DFT results

AgPdLaCa (F-43m)
functional: r²SCAN
Bader volume averaged over Ca sites: 14.5 Å^3
Bader volume averaged over La sites: 23.5 Å^3
Bader volume averaged over Pd sites: 31.4 Å^3
Bader volume averaged over Ag sites: 29.4 Å^3

C9H8ClN9O6 (P-1)
functional: r2SCAN+rVV10
Bader volume averaged over C sites: 8.8 Å^3
Bader volume averaged over H sites: 3.8 Å^3
Bader volume averaged over O sites: 15.4 Å^3
Bader volume averaged over N sites: 11.0 Å^3
Bader volume averaged over Cl sites: 34.7 Å^3

Li5PS4Cl2 (Amm2)
functional: r²SCAN
Bader volume averaged over Li sites: 3.7 Å^3
Bader volume averaged over P sites: 10.4 Å^3
Bader volume averaged over S sites: 32.2 Å^3
Bader volume averaged over Cl sites: 32.4 Å^3

HfY6S8 (Fm-3m)
functional: r²SCAN
Bader volume averaged over Y sites: 15.0 Å^3
Bader volume averaged over Hf sites: 14.1 Å^3
Bader volume averaged over S sites: 28.0 Å^3